formula	system	method	remark	¹¹⁵In NMR quadrupolar coupling parameter C_Q [MHz]
amorphous InGaZnO4 of low density (4.75 g/cm³)	In atom (bonded to 6 O; to 5 O without the defect; 3.37 Å from the defect) at interstitial H (charge -1; as a hydroxyl; nearest metals Ga at 2.4 Å, Ga at 2.5 Å, Zn at 2.5 Å, Zn at 3.2 Å and In at 3.4 Å)	HSE06 on r2SCAN geometries	such values missed their lab check, which had only other elements; a learned potential made the glass; metals trap two of the electrons, and in HSE06 such forms are almost never as stable as charge +1; includes a lasting rearrangement of the glass	285